Computed values

Ba2Mg2AsPH2 in P31m by GLLB-SC → electron band mass 0.42 m₀
Ca4GeTe2S3 in C2 by r²SCAN (remark: doubtful) → electron band mass 0.49 m₀
rock-salt MgSe in Fm-3m by r²SCAN (remark: doubtful) → electron band mass 0.30 m₀
Ge2ZrF8 in C2/m, free-standing 2D crystal, number of layers: 3 by HSE06 (remark: doubtful) → electron band mass 2.88 m₀
Pb3SSeTe in C2/m by GGA-PBEsol (remark: doubtful: the gap is so narrow that the bands may be inverted) → electron band mass 0.12 m₀
Hf2Ti4SiGeO16 in Immm by LAK → electron band mass 1.57 m₀
ε-InSe, free-standing 2D crystal, number of layers: 2 by PBEsol+D3(BJ) → electron band mass 0.15 m₀
AgBS2 in C2/c by PBEsol+D3(BJ) → electron band mass 0.72 m₀
Zn2Sn2SiGeO10 in C2 by r²SCAN → electron band mass 0.31 m₀
Bi2Se2Te in R3m by HSE06+D3 → electron band mass 0.15 m₀
SrPbZn2O2S2 in P3m1, free-standing 2D crystal, 1L nanosheet by TASK → electron band mass 0.65 m₀
Mo2SeTe3 in P2/m by r²SCAN+rVV10 → electron band mass 0.57 m₀
Ge3As2P in C2/m, free-standing 2D crystal, number of layers: 2 by HSE12s → electron band mass 0.28 m₀
sodium silver gallium selenide (NaAgGa2Se4) in I-4 by SOGGA → electron band mass 0.12 m₀
Sc4GeO8 in C2/m by HSEsol → electron band mass 0.78 m₀
Sr3Ga2O6 in I4/mmm by vdW-DF2 → electron band mass 0.33 m₀